Simulation summary

α-cristobalite SiO2(101) with a single-silanol density of 4.9 nm⁻², reaction O-AlMe2* + OH → O-AlMe(OH)* + Me (ligand's substitution by a radical; following O-H* + AlMe3 → O-AlMe2* + CH4; the grafted Al is bonded to one O and one OH of the surface), 1.63 nm² cell
functional: HSE06-D3(BJ)//r²SCAN+rVV10
remark: not checked against measurements; an electron probably moves on adsorption; the surface has already gained unpaired spins
activation energy from the adsorbed state: 0.10 eV

H-terminated 4H-SiC(0001) (one H per surface Si atom), reaction Si-H* + MoO2Cl2 → Si-(MoO2Cl2·H)*, 0.98 nm² cell
functional: ωB97M-V//r²SCAN+rVV10
remark: r2SCAN+rVV10 missed its lab check on barriers; on the hexagonally stacked one of this polytype's two terraces
activation barrier from the adsorbed state: 1.20 eV
transition-state energy relative to the separated reactants: 0.85 eV

H-covered Si(111) with one adatom bound to each topmost Si, etch step (*Si)GeHCl2 + HF(g) → *SiH + GeHCl2F(g) (HF breaking the last Ge-Si back bond), 1.15 nm² cell
functional: r²SCAN+rVV10
remark: this method missed its lab check on barriers
activation energy from the adsorbed state: 2.02 eV
transition-state energy relative to the separated reactants: 1.73 eV
energy barrier for the back reaction from the adsorbed product complex: 1.95 eV

clean Si0.5Ge0.5(001)-(2×1) surface of a layer commensurate with the silicon lattice (−2.0% in-plane strain), reaction SiH4(g) → SiH3* + H* (dissociative adsorption) at the two atoms of one dimer (bare Si and bare Si), 2.36 nm² cell
functional: rev-vdW-DF2//r²SCAN+rVV10
remark: r2SCAN+rVV10 missed its lab check on barriers; one random arrangement of the alloy
activation energy from the adsorbed state: 0.50 eV
transition-state energy relative to the separated reactants: 0.07 eV
barrier for the reverse reaction: 1.97 eV
overall activation energy, largest rise from any state to a later one: 0.50 eV

hydroxylated m-ZrO2(001) with 7.5 bridging OH groups per nm², reaction O-H* + O-Hf(C5H5)(NMe2)2* → (O)2Hf(C5H5)(NMe2)* + HNMe2 (later ligand exchange; following O-H* + HfCp(NMe2)3 → O-Hf(C5H5)(NMe2)2* + HNMe2; the grafted Hf is bonded to two O and one OH of the surface), 1.07 nm² cell
functional: r²SCAN+rVV10
remark: this method missed its lab check on barriers
ΔE‡: 0.41 eV
reverse barrier height with respect to the products in their adsorbed state: 0.44 eV
overall kinetic barrier for reaction and desorption (largest cumulative climb between any state and a later one): 0.94 eV

bare monoclinic HfO2(001), etch step Cl2(g) → Cl (on 1 Hf and 1 O) + Cl (on 2 Hf) (Cl2 breaking its Cl-Cl bond), 1.06 nm² cell
functional: r²SCAN+rVV10
remark: not checked against measurements; a barrierless path may exist; a higher saddle may lie on the way; the saddle covers only a later part of the step; the saddle may be that of another motion; the surface is metastable, as it has a lower form
reaction barrier with respect to the path's starting point: 0.10 eV
transition-state energy relative to the separated reactants: -1.52 eV
overall energy barrier (largest energy rise from any state to any later state): 0.10 eV

bare InP(110), etch step NF3(g) → F (on 1 In) + NF2 (on 1 P) (NF3 breaking its N-F bond), 1.47 nm² cell
functional: ωB97M-V//r²SCAN+rVV10
remark: not checked against measurements
activation energy from the adsorbed state: 0.34 eV
transition-state energy relative to the separated reactants: 0.07 eV
reverse activation barrier, E_a,rev: 2.28 eV
overall energy barrier (largest energy rise from any state to any later state): 0.34 eV

NiCl2(10-14), ligand transfer Cl* + Si(CH3)3(NMe2) → NMe2* + SiCl(CH3)3, which hands NMe2 to a top Ni atom (originally bonded to 5 Cl), 1.44 nm² cell
functional: HSE06-D3(BJ)//r²SCAN+rVV10
remark: r2SCAN+rVV10 missed its lab check on barriers; its electronic state is in doubt
activation energy from the adsorbed state: 2.02 eV
transition-state energy relative to the separated reactants: 0.90 eV
energy barrier of the back reaction from the adsorbed products: 0.32 eV

fivefold-coordinated site on the α-AlF3 (01-12) surface, ligand transfer F* + GeCl4 → Cl* + GeFCl3, which hands Cl to a top Al atom (originally bonded to 5 F), 1.92 nm² cell
functional: rev-vdW-DF2//r²SCAN+rVV10
remark: r2SCAN+rVV10 missed its lab check on barriers; a lower path may exist
activation energy from the adsorbed state: 0.48 eV
transition-state energy relative to the separated reactants: -0.06 eV
energy barrier of the back reaction from the adsorbed products: 0.04 eV

amorphous Si3N4 with 4.3×10¹⁴ cm⁻² NH2 and 4.3×10¹⁴ cm⁻² NH, reaction [C5H7O2]* + Hf(NEtMe)4 → NEtMe* + [C5H7O2]Hf(NEtMe)3 (Hf(NEtMe)4 = tetrakis(ethylmethylamido)hafnium) at a full inhibitor layer of acetylacetone (enol) (bound by Hacac + NH2* → C5H7O2* + NH3; 3.4 per nm²), less one molecule per cell,, 1.16 nm² cell
functional: ωB97M-V//r²SCAN+rVV10
remark: not checked against measurements; crowded by its periodic images; from a constrained structure, not a true saddle; its edge-sharing tetrahedra may be unusually reactive; one patch of a glass that a learned potential made; the slab has a lower form
activation barrier from the adsorbed state: 3.81 eV

Cu2O(100) with 5.6 bridging OH per nm² (a model of copper's native oxide), reaction O-H* + MoO2Br2 → O-MoOBr2(OH)*, 1.43 nm² cell
functional: optB88-vdW//r²SCAN+rVV10
remark: r2SCAN+rVV10 missed its lab check on barriers; an electron probably moves on adsorption; its electronic state is in doubt
activation barrier from the adsorbed state: 1.07 eV

amorphous TiO2 with 4.1 OH/nm², reaction C4H9S* + H2O → BuSH + OH* at a full inhibitor layer of butanethiol (bound by BuSH + OH* → C4H9S* + H2O; 2.7 per nm²), 1.46 nm² cell
functional: rev-vdW-DF2//r²SCAN+rVV10
remark: r2SCAN+rVV10 missed its lab check on layers' densities and losses; one patch of a glass that a learned potential made
activation barrier from the adsorbed state: 0.66 eV
transition-state energy relative to the separated reactants: -0.10 eV
reaction energy from the separated reactants to the adsorbed products: -0.72 eV
E(separated products) − E(separated reactants): 0.14 eV
byproduct desorption energy, E_des: 0.86 eV

bare α-Al2O3(0001), etch step (*Cl)2(*O)3AlCl → the surface without it + AlCl3(g) (AlCl3 leaving; once the site has reacted with 3 HCl), 1.37 nm² cell
functional: rev-vdW-DF2//r²SCAN+rVV10
remark: not checked against measurements; the products lie above the transition state; the saddle covers only part of the step
kinetic barrier: 2.30 eV
overall barrier height with desorption, max(E_j − E_i) for state j after state i: 5.50 eV

methylated silica glass (SiCOH) with three Si atoms per methyl group (simulation cell Si30C10O55H30), reaction Si-CH3 + H2 → Si-H + CH4 of one molecule with one Si-CH3 bond, at the bond with the lowest transition state found
functional: r²SCAN+rVV10
remark: barely checked against measurements; the glass is a bond-switching model; probably about 0.2 eV too low, to judge by coupled cluster on molecules
E_a (from the molecule's lowest state next to the bond): 2.54 eV

amorphous InGaZnO4 with 6.9 OH/nm², reaction O-H* + TiCl4 → O-TiCl3* + HCl (first ligand exchange), 1.16 nm² cell
functional: r²SCAN+rVV10
remark: this method missed its lab check on barriers; a barrierless path may exist; one patch of a glass that a learned potential made; other bonds change too
barrier height with respect to the start of the path: 1.13 eV
transition-state energy relative to the separated reactants: -1.26 eV
reverse barrier height with respect to the products in their adsorbed state: 0.29 eV
overall kinetic barrier for reaction and desorption (largest cumulative climb between any state and a later one): 1.13 eV

borophosphosilicate glass with three B and two P to 14 Si (modelled as Si28B6P4O75), reaction P-O + NH3 → P-NH2 + H-O of one molecule with one P-O bond, at the bond with the lowest transition state found
functional: r²SCAN+rVV10
remark: barely checked against measurements; the glass is a bond-switching model; probably about 0.2 eV too low, to judge by coupled cluster on molecules; includes the molecule's move from another atom, where it may react more easily
E_a (from the molecule's lowest state next to the bond): 1.94 eV

bare TiN(100), reaction MoCl5 → MoCl5* (between the inhibitors) at a full inhibitor layer of benzotriazole (bound by benzotriazole → C6H4N3* + ½ H2; 5.0 per nm²), less one molecule per cell,, 1.78 nm² cell
functional: optB88-vdW//r²SCAN+rVV10
remark: not checked against measurements; its electronic state is in doubt; the adsorbed precursor is ionized, so this holds only at about one per cell; the top may be a constrained point on the way into the layer
activation barrier from the adsorbed state: 1.50 eV

bare Cu(111), reaction SiH3(NSi2H6) → SiH2(NSi2H6)* + H*, 0.88 nm² cell
functional: optB88-vdW//r²SCAN+rVV10
remark: r2SCAN+rVV10 missed its lab check on barriers
activation barrier from the adsorbed state: 0.08 eV
transition-state energy relative to the separated reactants: -0.22 eV

bare Ru(0001), reaction AlMe3 → C3H8Al* + H* (by C-H scission; AlMe3 = trimethylaluminium), 1.01 nm² cell
functional: RPBE//r²SCAN+rVV10
remark: r2SCAN+rVV10 missed its lab check on barriers; a lower path may exist
activation barrier from the adsorbed state: 0.66 eV
transition-state energy relative to the separated reactants: 0.37 eV

clean GaN(10-10), reaction Zn (adatom) + Ga (top layer) → Zn (top layer) + Ga (adatom) (an adatom's exchange into the top layer), 1.32 nm² cell
functional: ωB97M-V//r²SCAN+rVV10
remark: not checked against measurements
ΔE‡: 1.23 eV
barrier for the reverse reaction: 1.54 eV

otherwise pristine Si(001)-2×1 surface except for one As atom located just underneath the site, reaction H* + H* → H2(g) (recombinative desorption) at the two atoms of one dimer (Si-H and Si-H), 2.36 nm² cell
functional: r²SCAN+rVV10
remark: this method missed its lab check on barriers
ΔE‡: 2.64 eV
reverse barrier height with respect to the products in their adsorbed state: 0.55 eV

H-covered Ge(111) with one adatom bound to each topmost Ge, etch step (*Ge)SiI3 + HF(g) + H2O(g) → *GeH + H2O(g) + SiI3F(g) (HF breaking the last Si-Ge back bond, with H2O as the proton's relay), 1.25 nm² cell
functional: r²SCAN+rVV10
remark: this method missed its lab check on barriers; a higher saddle may lie on the way; the saddle covers only part of the step
activation energy from the adsorbed state: 1.68 eV
transition-state energy relative to the separated reactants: 0.83 eV
energy barrier for the back reaction from the adsorbed product complex: 2.03 eV

clean (10-10)-oriented GaN surface, reaction NH3(g) → NH2* + H* (dissociative adsorption; NH2 goes to the Al atom and H to the N atom) at two bonded surface atoms (bare Al and bare N), 1.32 nm² cell
functional: rev-vdW-DF2//r²SCAN+rVV10
remark: r2SCAN+rVV10 missed its lab check on barriers
activation energy from the adsorbed state: 0.80 eV
transition-state energy relative to the separated reactants: -1.08 eV

amorphous Si2N2O with 1.7 NH2, 3.4 OH and 3.4 NH per nm², reaction N-H* + Si3H8 → N-SiH2(SiH3)* + SiH4, 1.18 nm² cell
functional: HSE06-D3(BJ)//r²SCAN+rVV10
remark: r2SCAN+rVV10 missed its lab check on barriers; its edge-sharing tetrahedra may be unusually reactive; one patch of a glass that a learned potential made; the slab has a lower form
activation barrier from the adsorbed state: 1.68 eV
transition-state energy relative to the separated reactants: 0.95 eV